Formula & Case & Method & Remark & Average Pb nearest-neighbor distance [Å] & Deviation of the lead position from the ideal site [Å] & Average distance from the original host atom to its nearest neighbors before substitution [Å] \\
\hline
lead-doped silicon (Fd-3m) with a substitutional dopant concentration of 3.9×10²⁰ cm⁻³ (0.781 at.%) & neutral dopants in a periodic supercell, lattice constants fixed at the undoped r2SCAN values, -43m site symmetry & DFT-r2SCAN & not checked against measurements & 2.567 & 0.00 & 2.357 \\